Computed values

| Compound | Space group | System | Theory | Result | lab value |
|---|---|---|---|---|---|
| YSc2AlN4 | Pmmm | - | HSE06 hybrid DFT | calculated band-gap energy 1.2 eV | - |
| ordered Sc₀.₅In₀.₅N | P-4m2, No. 115 | - | r2SCAN meta-GGA | conduction-band effective mass 0.28 m₀ | - |
| Pb₄S₂SeTe | P4mm, No. 99 | - | r2SCAN meta-GGA | calculated lowest direct bandgap 0.774 eV | - |
| intermetallic MgPdZn₂ | I4/mmm, No. 139 | - | r2SCAN meta-GGA | lattice parameter along the a axis 3.797 Å; lattice parameter c 8.198 Å; ρ 7.349 g/cc; nearest-neighbor distance averaged over all atoms 2.685 Å | - |
| CsNO₂ (cesium nitrite) | Imm2, No. 44 | - | DFT (PBEsol) | lowest zone-center optical phonon frequency (negative if imaginary) 41.64 1/cm; mean electronic dielectric constant ε∞ 2.176; n∞ (orientational average) 1.475 | - |
| Ba2ScZrO6 | C2/m | on the lattice of Ba2YZrO6 | DFT (PBEsol) | calculated band-gap energy 0.0 eV | - |
| Mg6Zr2NbPb3 | C2/m | - | DFT (PBEsol) | volume 21 Å³ per atom | - |
| francium lutetium indium iodide Fr₂LuInI₆ | Fm-3m, No. 225 | - | DFT (PBEsol) | direction-averaged hole mass mh (harmonic mean) 0.457 m₀; Voigt–Reuss–Hill shear modulus 4.49 GPa; aggregate Young's modulus Y (VRH) 12.21 GPa; c11 35.42 GPa; c12 4.19 GPa | - |
| lanthanum silver silicide La₂AgSi₃ | P-6m2, No. 187 | - | DFT (PBEsol) | basal-plane resistivity scaling figure of merit (ρ0λ) 12.71 10⁻¹⁶ Ω m²; ρλ along the c-axis 46.12 10⁻¹⁶ Ω m²; polycrystalline Poisson's ratio ν (Hill average) 0.307; aggregate compressional wave velocity VP 4.816 km/s; transverse acoustic velocity vT in polycrystalline form 2.543 km/s; Debye temperature from elastic constants 302.3 K | - |
| intermetallic HfPd₆Cd | P4/mmm, No. 123 | lattice parameters set to HfPd₆In values | r2SCAN+SOC | density of states N(E) averaged over approximately EF ± 0.2 eV 0.658 states/eV per atom | - |
| CdSbO₂F | P2₁/m, No. 11 | - | r2SCAN+rVV10 | calculated band-gap energy 2.5 eV | - |
| indium aluminum arsenide In₂AlAs₃ | Cm, No. 8 | - | HSE06 hybrid DFT | density of states N(E) averaged over approximately EF ± 0.2 eV 0.294 states/eV per atom | - |
| Hf3AlN2 | Immm | - | PET-OMAD-S (machine-learned potential) | volume 14 Å³ per atom | - |
| magnesium zinc mercury oxide MgZnHg₂O₄ | P-1, No. 2 | - | HSE06 hybrid DFT | largest normal-mode wavenumber at the simulation cell's Brillouin-zone center 653.3 1/cm; E_mix (ref. MgHgO₂ and ZnHgO₂, both C2/c) -0.745 meV per atom | - |
| Ta4Nb4NiPd3 | I4mm | at 3 GPa | DFT (PBEsol) | density of states N(E) averaged over approximately EF ± 0.4 eV 0.765 states/eV per atom | - |
| KAgZn3S2O2 | Cm | - | GW (G0W0 from PBE) | calculated band-gap energy 1.6 eV | - |
| HfSi₂GeO₈ | Cmm2, No. 35 | external pressure of 1.5 GPa | r2SCAN meta-GGA | volume 9 Å³ per atom | - |
| Ca3AgIn2 | P4/mmm | - | MACE-MPA-0 (machine-learned potential) | lowest zone-center optical phonon frequency (negative if imaginary) 52.25 1/cm | - |
| Mg₂Hg₄TeSSe₄ | C2/m, No. 12 | - | HISS | volume 23 Å³ per atom | - |
| cesium lead indium chloride CsPbInCl₆ | P312, No. 149 | -2.4% [11-20] uniaxial strain, lateral dimensions fixed | MACE-MPA-0 (machine-learned potential) | E(ε) − E(0) 1.411 meV per atom; uniaxial stress (tension positive) -0.468 GPa | - |
| InGaS2Se | Cmc21 | -1.5% uniaxial strain along [010] | r2SCAN+D3(BJ) | E(ε) − E(0) 0.600 meV per atom; uniaxial stress (tension positive) -0.566 GPa | - |
| AlN (aluminum nitride) | - | -0.8% isotropic strain within the (11-20) plane | DFT-LDA | calculated band-gap energy 4.5 eV | unstrained AlN (2H, P63mc): band gap = 6.2 eV (direct) |
| cadmium yttrium selenide CdY₄Se₇ | Cm, No. 8 | - | mBEEF | direction-averaged hole mass mh (harmonic mean) 0.579 m₀ | - |
| Ga₂Al₂N₃P | P3m1, No. 156 | external pressure of 5 GPa | r2SCAN meta-GGA | volume 12 Å³ per atom | - |
| Ge₃C | R3m, No. 160 | -2.25% [11-20] uniaxial strain, lateral dimensions fixed | PET-OMat-S (machine-learned potential) | E(ε) − E(0) 3.691 meV per atom; uniaxial stress (tension positive) -3.019 GPa | - |
| La₂Cu₂GeZn | P-6m2, No. 187 | - | SG4 | density of states N(E) averaged over approximately EF ± 0.2 eV 0.974 states/eV per atom | - |
| Ga₃Al₂N₃As₂ | R3m, No. 160 | - | PET-OMAD-S (machine-learned potential) | formation energy -0.4 eV/atom | - |
| ordered InP₀.₂Sb₀.₈ | I-4, No. 82 | - | DFT (PBEsol) | B0 46 GPa | - |
| intermetallic CaRuPdIn | F-43m, No. 216 | - | TASK | density of states N(E) averaged over approximately EF ± 0.2 eV 0.567 states/eV per atom; average electron speed at the Fermi level 4.693 10⁵ m/s | - |
| lanthanum palladium manganese germanide LaPdMnGe₂ | I-4m2, No. 119 | (110)-plane biaxial strain: +2%, cell clamped out of plane | r2SCAN+rVV10 | net magnetization 0.8 Bohr magnetons per atom | - |
| Ga₂B₄As₃Sb₃ | P3m1, No. 156 | - | r2SCAN+SOC | volume 19 Å³ per atom | - |
| BaCaAuSb | F-43m | - | r2SCAN+D3(BJ) | calculated band-gap energy 0.7 eV | - |